First-principles data

formula	system	functional	remark	thermochemical threshold at 0 K [eV]
gas-phase dissociative ionization e⁻ + Hf(OMe)3 → Hf(OMe)2 + OCH3⁺ (rearranged) + 2 e⁻	-	ωB97M-V//ωB97X-D3(BJ)	not checked against measurements	11.89
gas-phase dissociative ionization e⁻ + Mo(NtBu)(NH2) → Mo(NH2) + NtBu⁺ (rearranged) + 2 e⁻	-	ωB97M-V//ωB97X-D3(BJ)	not checked against measurements; a structure keeps a stray imaginary mode	10.55
the gas-phase ion-pair formation e⁻ + TiF(NMe2) → Ti(NMe2)⁺ + F⁻ + e⁻	-	B2GP-PLYP-D3(BJ)//ωB97X-D3(BJ)	not checked against measurements; an electronic state is unsure	9.10
InBr2⁺ formation from gas-phase InBr3 (e⁻ + InBr3 → InBr2⁺ + Br + 2e⁻)	-	PBE0-D3(BJ)//ωB97X-D3(BJ)	not checked against measurements	10.94
the gas-phase dissociative ionization e⁻ + Si(O)HBr → Si(O)H + Br⁺ + 2 e⁻	-	PBE0-D3(BJ)//ωB97X-D3(BJ)	not checked against measurements	15.47
the gas-phase ion-pair formation e⁻ + Sn(SH)4 → Sn(SH)3⁺ + SH⁻ + e⁻	-	B2GP-PLYP-D3(BJ)//ωB97X-D3(BJ)	not checked against measurements	7.84
BrF⁺ formation from gas-phase BrF2 (e⁻ + BrF2 → BrF⁺ + F + 2e⁻)	-	PBE0-D3(BJ)//ωB97X-D3(BJ)	not checked against measurements	13.00
dissociative (e,2e) reaction of gas-phase TaBr leading to Br⁺ and atomic Ta	-	ωB97M-V//ωB97X-D3(BJ)	not checked against measurements; includes a large, rough spin-orbit shift; a ground state's spin is unsure; an atom's spin-orbit lowering may be too small	15.19
gas-phase dissociative electron attachment e⁻ + ZrCp(NMe2) → ZrCp⁻ + NMe2	-	PBE0-D3(BJ)//ωB97X-D3(BJ)	not checked against measurements	3.03
dissociative ionization of gaseous Zn(OH) by electron impact yielding Zn⁺ + OH + 2 e⁻	-	CCSD(T)//ωB97X-D3(BJ)	not checked against measurements	11.22
gas-phase ion-pair formation e⁻ + AlCl(NMe3) → Al(NMe3)⁺ + Cl⁻ + e⁻	-	ωB97M-V//ωB97X-D3(BJ)	not checked against measurements	6.14
gas-phase DI process e⁻ + TaCl4(NC4H8) → 2e⁻ + TaCl4⁺ + NC4H8	ligand: pyrrolidino	PBE0-D3(BJ)//ωB97X-D3(BJ)	not checked against measurements	10.38